At the PET-OMAD-S (machine-learned potential) level, SnGe (space group P63mc) shows an enthalpy of formation of 0.04 eV atom⁻¹.

At the LDA level, Pb₆SeS₂Te₃ (space group P31m) shows an enthalpy of formation of -0.31 eV atom⁻¹.

At the LDA level, Mo₃ReS₈ (space group Imm2) (remark: doubtful: it includes the strain energy of another functional's geometry) shows an enthalpy of formation of -0.94 eV atom⁻¹.

According to PBE+D3, Pb3Ge8C (space group Pm) has an enthalpy of formation of 0.36 eV atom⁻¹.

At the MACE-MPA-0 (machine-learned potential) level, W3VS4Te4 (space group Pm) (remark: doubtful: it includes the strain energy of another functional's geometry) shows an enthalpy of formation of -0.44 eV atom⁻¹.

According to RPBE, NaPb (space group P4/mmm) has an enthalpy of formation of -0.12 eV atom⁻¹. Experiment gives NaPb (I41/acd) a formation enthalpy of -45.9 kJ/mol, or -0.238 eV/atom (298 K).

At the PBE level, ZrSi₇C₈ (space group P3m1) shows an enthalpy of formation of -0.17 eV atom⁻¹.

According to PET-OMat-S (machine-learned potential), SrAl₃Ga (space group Cmmm) has an enthalpy of formation of -0.30 eV atom⁻¹.

According to LAK, Ge₅Se₄Te (space group C2/m) has an enthalpy of formation of 0.00 eV atom⁻¹.

At the PBEsol level, L10 NiAu (ferromagnetic) (remark: doubtful: it includes the strain energy of another functional's geometry) shows an enthalpy of formation of 0.13 eV atom⁻¹.

According to rev-vdW-DF2, AlSb2PTe5 (space group P3m1) has an enthalpy of formation of -0.04 eV atom⁻¹.

According to PET-OMat-S+D3(BJ) (machine-learned potential), InGa₅Al₂Sb₈ (space group Cm) has an enthalpy of formation of -0.06 eV atom⁻¹.